Q: What does DFT (r2SCAN) give for tetragonal Li-Sc compound Li₃Sc₂ in I4/mmm?
A: The spin polarization of the current (negative for minority spin) is 0.00 %, the smallest principal value of the plasma frequency tensor is 2.39 eV, the largest principal value of the plasma frequency tensor is 2.87 eV, the resistivity × mean free path (ρλ) is 18.5 10⁻¹⁶ Ω m², the best-axis ρλ product is 17.1 10⁻¹⁶ Ω m² and the ρλ along the worst axis is 22.2 10⁻¹⁶ Ω m².

Q: What does r2SCAN+rVV10 give for tetragonal PdPt₄Sb₂ (palladium platinum antimonide) in P4/mmm?
A: The spin polarization of the current (negative for minority spin) is 0.00 %, the root-mean-square Fermi speed ⟨v_F²⟩^(1/2) is 6.31 10⁵ m/s, the smallest principal value of the plasma frequency tensor is 4.68 eV, the resistivity × mean free path (ρλ) is 12.8 10⁻¹⁶ Ω m², the best-axis ρλ product is 10.4 10⁻¹⁶ Ω m² and the ρλ along the worst axis is 14.5 10⁻¹⁶ Ω m².

Q: What does r2SCAN+rVV10 give for C14 HfAl2 in P63/mmc?
A: The spin polarization of the current (negative for minority spin) is 0.00 %, the root-mean-square Fermi speed ⟨v_F²⟩^(1/2) is 3.25 10⁵ m/s, the smallest principal value of the plasma frequency tensor is 2.12 eV, the resistivity × mean free path (ρλ) is 39.5 10⁻¹⁶ Ω m², the best-axis ρλ product is 39.3 10⁻¹⁶ Ω m² and the ρλ along the worst axis is 39.9 10⁻¹⁶ Ω m².

Task: estimate the r2SCAN+rVV10 result for NaCl-type CdTe.
Answer: spin polarization of the current (negative for minority spin) 0.00 %, root-mean-square Fermi speed ⟨v_F²⟩^(1/2) 4.79 10⁵ m/s, smallest principal value of the plasma frequency tensor 3.27 eV, resistivity × mean free path (ρλ) 26.9 10⁻¹⁶ Ω m², best-axis ρλ product 26.9 10⁻¹⁶ Ω m² and ρλ along the worst axis 26.9 10⁻¹⁶ Ω m²

Q: What does r2SCAN+rVV10 give for cubic Ga₃Se₄ (gallium selenide) in P4̄3m?
A: The spin polarization of the current (negative for minority spin) is 0.00 %, the root-mean-square Fermi speed ⟨v_F²⟩^(1/2) is 5.91 10⁵ m/s, the smallest principal value of the plasma frequency tensor is 3.58 eV, the resistivity × mean free path (ρλ) is 23.2 10⁻¹⁶ Ω m², the best-axis ρλ product is 23.2 10⁻¹⁶ Ω m² and the ρλ along the worst axis is 23.2 10⁻¹⁶ Ω m².

Task: estimate the r2SCAN+rVV10 result for orthorhombic Ca-Au-Bi compound Ca₃Au₂Bi₂ in Cmmm.
Answer: spin polarization of the current (negative for minority spin) 0.00 %, root-mean-square Fermi speed ⟨v_F²⟩^(1/2) 8.92 10⁵ m/s, smallest principal value of the plasma frequency tensor 3.33 eV, resistivity × mean free path (ρλ) 20.7 10⁻¹⁶ Ω m², best-axis ρλ product 12.3 10⁻¹⁶ Ω m² and ρλ along the worst axis 33.8 10⁻¹⁶ Ω m²

Task: estimate the DFT (r2SCAN) result for Hf2ZrSi2 in P4/mbm.
Answer: spin polarization of the current (negative for minority spin) 0.00 %, smallest principal value of the plasma frequency tensor 3.50 eV, largest principal value of the plasma frequency tensor 4.10 eV, resistivity × mean free path (ρλ) 13.8 10⁻¹⁶ Ω m², best-axis ρλ product 11.3 10⁻¹⁶ Ω m² and ρλ along the worst axis 15.6 10⁻¹⁶ Ω m²

Task: estimate the DFT (r2SCAN) result for tetragonal Nb₂B (niobium boride) in I4/mcm.
Answer: spin polarization of the current (negative for minority spin) 0.00 %, smallest principal value of the plasma frequency tensor 4.10 eV, largest principal value of the plasma frequency tensor 5.27 eV, resistivity × mean free path (ρλ) 11.5 10⁻¹⁶ Ω m², best-axis ρλ product 8.2 10⁻¹⁶ Ω m² and ρλ along the worst axis 14.3 10⁻¹⁶ Ω m²

Task: estimate the DFT (r2SCAN) result for ZrTa3C4 in I4/mmm.
Answer: spin polarization of the current (negative for minority spin) 0.00 %, smallest principal value of the plasma frequency tensor 6.15 eV, largest principal value of the plasma frequency tensor 7.33 eV, resistivity × mean free path (ρλ) 8.9 10⁻¹⁶ Ω m², best-axis ρλ product 8.2 10⁻¹⁶ Ω m² and ρλ along the worst axis 10.7 10⁻¹⁶ Ω m²

Q: What does DFT (r2SCAN) give for trigonal HfTe₂ (hafnium telluride) in P3̄m1?
A: The spin polarization of the current (negative for minority spin) is 0.00 %, the smallest principal value of the plasma frequency tensor is 0.91 eV, the largest principal value of the plasma frequency tensor is 2.10 eV, the resistivity × mean free path (ρλ) is 73.0 10⁻¹⁶ Ω m², the best-axis ρλ product is 55.0 10⁻¹⁶ Ω m² and the ρλ along the worst axis is 210.2 10⁻¹⁶ Ω m².

Q: What does DFT (r2SCAN) give for Zr2TiN in P63/mmc?
A: The spin polarization of the current (negative for minority spin) is 0.00 %, the smallest principal value of the plasma frequency tensor is 3.07 eV, the largest principal value of the plasma frequency tensor is 3.36 eV, the resistivity × mean free path (ρλ) is 15.5 10⁻¹⁶ Ω m², the best-axis ρλ product is 14.7 10⁻¹⁶ Ω m² and the ρλ along the worst axis is 17.5 10⁻¹⁶ Ω m².

Q: What does DFT (r2SCAN) give for ZrNb2C2 in R-3m?
A: The spin polarization of the current (negative for minority spin) is 0.00 %, the smallest principal value of the plasma frequency tensor is 3.40 eV, the largest principal value of the plasma frequency tensor is 3.79 eV, the resistivity × mean free path (ρλ) is 21.6 10⁻¹⁶ Ω m², the best-axis ρλ product is 20.5 10⁻¹⁶ Ω m² and the ρλ along the worst axis is 24.3 10⁻¹⁶ Ω m².

Task: estimate the DFT (r2SCAN) result for monoclinic Na₃Ba₂Si₂ (sodium barium silicide) in C2/m.
Answer: spin polarization of the current (negative for minority spin) -4 %, smallest principal value of the plasma frequency tensor 1.51 eV, largest principal value of the plasma frequency tensor 2.61 eV, resistivity × mean free path (ρλ) 42.1 10⁻¹⁶ Ω m², best-axis ρλ product 27.3 10⁻¹⁶ Ω m² and ρλ along the worst axis 74.7 10⁻¹⁶ Ω m²

Task: estimate the DFT (r2SCAN) result for orthorhombic perovskite NbSrO₃.
Answer: spin polarization of the current (negative for minority spin) 0.00 %, smallest principal value of the plasma frequency tensor 4.68 eV, largest principal value of the plasma frequency tensor 4.76 eV, resistivity × mean free path (ρλ) 14.9 10⁻¹⁶ Ω m², best-axis ρλ product 14.7 10⁻¹⁶ Ω m² and ρλ along the worst axis 15.1 10⁻¹⁶ Ω m²

Task: estimate the r2SCAN+rVV10 result for orthorhombic Ba-Pd-Sn compound BaPd₂Sn in Pmmn.
Answer: spin polarization of the current (negative for minority spin) 0.00 %, root-mean-square Fermi speed ⟨v_F²⟩^(1/2) 4.82 10⁵ m/s, smallest principal value of the plasma frequency tensor 0.92 eV, resistivity × mean free path (ρλ) 17.4 10⁻¹⁶ Ω m², best-axis ρλ product 10.2 10⁻¹⁶ Ω m² and ρλ along the worst axis 168.6 10⁻¹⁶ Ω m²

Q: What does DFT (r2SCAN) give for monoclinic Ni₃PdSi₄ (nickel palladium silicide) in P2₁/m?
A: The spin polarization of the current (negative for minority spin) is 0.00 %, the smallest principal value of the plasma frequency tensor is 4.36 eV, the largest principal value of the plasma frequency tensor is 5.42 eV, the resistivity × mean free path (ρλ) is 13.7 10⁻¹⁶ Ω m², the best-axis ρλ product is 11.1 10⁻¹⁶ Ω m² and the ρλ along the worst axis is 18.2 10⁻¹⁶ Ω m².

Task: estimate the r2SCAN+rVV10 result for rhombohedral InGeTe₂ in R3̄m.
Answer: spin polarization of the current (negative for minority spin) 0.00 %, root-mean-square Fermi speed ⟨v_F²⟩^(1/2) 8.42 10⁵ m/s, smallest principal value of the plasma frequency tensor 5.00 eV, resistivity × mean free path (ρλ) 17.1 10⁻¹⁶ Ω m², best-axis ρλ product 15.9 10⁻¹⁶ Ω m² and ρλ along the worst axis 17.7 10⁻¹⁶ Ω m²

Task: estimate the r2SCAN+rVV10 result for trigonal Hg₃AsF₆ in P3̄1m.
Answer: spin polarization of the current (negative for minority spin) 0.00 %, root-mean-square Fermi speed ⟨v_F²⟩^(1/2) 16.51 10⁵ m/s, smallest principal value of the plasma frequency tensor 0.10 eV, resistivity × mean free path (ρλ) 23.6 10⁻¹⁶ Ω m², best-axis ρλ product 15.7 10⁻¹⁶ Ω m² and ħω_p,a 7.18 eV

Q: What does DFT (r2SCAN) give for monoclinic LaTa₂O₆ (lanthanum tantalum oxide) in C2/m?
A: The spin polarization of the current (negative for minority spin) is 0.00 %, the smallest principal value of the plasma frequency tensor is 0.05 eV, the largest principal value of the plasma frequency tensor is 4.06 eV, the resistivity × mean free path (ρλ) is 60.2 10⁻¹⁶ Ω m², the best-axis ρλ product is 20.7 10⁻¹⁶ Ω m² and the root-mean-square Fermi speed ⟨v_F²⟩^(1/2) is 6.90 10⁵ m/s.

Task: estimate the r2SCAN+rVV10 result for Sr2N in R-3m.
Answer: spin polarization of the current (negative for minority spin) 0.00 %, root-mean-square Fermi speed ⟨v_F²⟩^(1/2) 5.14 10⁵ m/s, smallest principal value of the plasma frequency tensor 1.00 eV, resistivity × mean free path (ρλ) 36.8 10⁻¹⁶ Ω m², best-axis ρλ product 25.8 10⁻¹⁶ Ω m² and ρλ along the worst axis 253.7 10⁻¹⁶ Ω m²

Task: estimate the r2SCAN+rVV10 result for WC-type ZrTe.
Answer: spin polarization of the current (negative for minority spin) 0.00 %, root-mean-square Fermi speed ⟨v_F²⟩^(1/2) 2.83 10⁵ m/s, smallest principal value of the plasma frequency tensor 0.94 eV, resistivity × mean free path (ρλ) 164.4 10⁻¹⁶ Ω m², best-axis ρλ product 137.1 10⁻¹⁶ Ω m² and ρλ along the worst axis 182.6 10⁻¹⁶ Ω m²

Q: What does r2SCAN+rVV10 give for orthorhombic Ba-Pd-Al compound BaPd₂Al in Pmmn?
A: The spin polarization of the current (negative for minority spin) is 0.00 %, the root-mean-square Fermi speed ⟨v_F²⟩^(1/2) is 6.72 10⁵ m/s, the smallest principal value of the plasma frequency tensor is 1.95 eV, the resistivity × mean free path (ρλ) is 21.0 10⁻¹⁶ Ω m², the best-axis ρλ product is 14.6 10⁻¹⁶ Ω m² and the ρλ along the worst axis is 57.3 10⁻¹⁶ Ω m².

Task: estimate the r2SCAN+rVV10 result for tetragonal Sn₄S₅ (tin sulfide) in I4/m.
Answer: spin polarization of the current (negative for minority spin) 0.00 %, root-mean-square Fermi speed ⟨v_F²⟩^(1/2) 5.43 10⁵ m/s, smallest principal value of the plasma frequency tensor 3.16 eV, resistivity × mean free path (ρλ) 23.5 10⁻¹⁶ Ω m², best-axis ρλ product 18.4 10⁻¹⁶ Ω m² and ρλ along the worst axis 27.4 10⁻¹⁶ Ω m²

Q: What does DFT (r2SCAN) give for trigonal Nb-Ru-Zn compound Nb₂Ru₃Zn in P3̄m1?
A: The spin polarization of the current (negative for minority spin) is 0.00 %, the smallest principal value of the plasma frequency tensor is 2.34 eV, the largest principal value of the plasma frequency tensor is 2.45 eV, the resistivity × mean free path (ρλ) is 43.0 10⁻¹⁶ Ω m², the best-axis ρλ product is 39.8 10⁻¹⁶ Ω m² and the ρλ along the worst axis is 44.9 10⁻¹⁶ Ω m².

Q: What does DFT (r2SCAN) give for tetragonal SrZn₂Sb₂ (strontium zinc antimonide) in I4/mmm?
A: The spin polarization of the current (negative for minority spin) is 0.00 %, the smallest principal value of the plasma frequency tensor is 0.60 eV, the largest principal value of the plasma frequency tensor is 0.63 eV, the resistivity × mean free path (ρλ) is 511.7 10⁻¹⁶ Ω m², the best-axis ρλ product is 478.4 10⁻¹⁶ Ω m² and the ρλ along the worst axis is 530.2 10⁻¹⁶ Ω m².

Q: What does DFT (r2SCAN) give for La4C5Cl2 in C2/m?
A: The spin polarization of the current (negative for minority spin) is 0.00 %, the smallest principal value of the plasma frequency tensor is 2.14 eV, the largest principal value of the plasma frequency tensor is 2.92 eV, the resistivity × mean free path (ρλ) is 30.5 10⁻¹⁶ Ω m², the best-axis ρλ product is 25.9 10⁻¹⁶ Ω m² and the ρλ along the worst axis is 44.6 10⁻¹⁶ Ω m².

Q: What does DFT (r2SCAN) give for tetragonal Mg-Pd-Ag compound Mg₂PdAg in P4/mmm?
A: The spin polarization of the current (negative for minority spin) is 0.00 %, the smallest principal value of the plasma frequency tensor is 8.00 eV, the largest principal value of the plasma frequency tensor is 8.03 eV, the resistivity × mean free path (ρλ) is 8.9 10⁻¹⁶ Ω m², the best-axis ρλ product is 8.7 10⁻¹⁶ Ω m² and the ρλ along the worst axis is 9.3 10⁻¹⁶ Ω m².

Q: What does DFT (r2SCAN) give for hexagonal Hf₂InN (hafnium indium nitride) in P6₃/mmc?
A: The spin polarization of the current (negative for minority spin) is 0.00 %, the smallest principal value of the plasma frequency tensor is 3.75 eV, the largest principal value of the plasma frequency tensor is 4.23 eV, the resistivity × mean free path (ρλ) is 17.3 10⁻¹⁶ Ω m², the best-axis ρλ product is 17.2 10⁻¹⁶ Ω m² and the ρλ along the worst axis is 17.6 10⁻¹⁶ Ω m².

Q: What does r2SCAN+rVV10 give for trigonal CsSn₆Te₈ (cesium tin telluride) in P3̄?
A: The spin polarization of the current (negative for minority spin) is 0.00 %, the root-mean-square Fermi speed ⟨v_F²⟩^(1/2) is 3.56 10⁵ m/s, the smallest principal value of the plasma frequency tensor is 1.29 eV, the resistivity × mean free path (ρλ) is 62.5 10⁻¹⁶ Ω m², the best-axis ρλ product is 33.3 10⁻¹⁶ Ω m² and the ρλ along the worst axis is 111.4 10⁻¹⁶ Ω m².

Task: estimate the DFT (r2SCAN) result for 1T''-NbTe₂.
Answer: spin polarization of the current (negative for minority spin) 0.00 %, smallest principal value of the plasma frequency tensor 1.22 eV, largest principal value of the plasma frequency tensor 3.14 eV, resistivity × mean free path (ρλ) 40.6 10⁻¹⁶ Ω m², best-axis ρλ product 20.5 10⁻¹⁶ Ω m² and ρλ along the worst axis 101.9 10⁻¹⁶ Ω m²

Task: estimate the r2SCAN+rVV10 result for tetragonal Mg-Zr-Sn compound Mg₂ZrSn in P4/mmm.
Answer: spin polarization of the current (negative for minority spin) 0.00 %, root-mean-square Fermi speed ⟨v_F²⟩^(1/2) 5.99 10⁵ m/s, smallest principal value of the plasma frequency tensor 3.63 eV, resistivity × mean free path (ρλ) 19.6 10⁻¹⁶ Ω m², best-axis ρλ product 18.0 10⁻¹⁶ Ω m² and ρλ along the worst axis 23.9 10⁻¹⁶ Ω m²

Q: What does DFT (r2SCAN) give for orthorhombic Sr-Pt-Sn compound SrPtSn in Pnma?
A: The spin polarization of the current (negative for minority spin) is 0.00 %, the smallest principal value of the plasma frequency tensor is 2.84 eV, the largest principal value of the plasma frequency tensor is 3.85 eV, the resistivity × mean free path (ρλ) is 24.0 10⁻¹⁶ Ω m², the best-axis ρλ product is 19.7 10⁻¹⁶ Ω m² and the ρλ along the worst axis is 32.7 10⁻¹⁶ Ω m².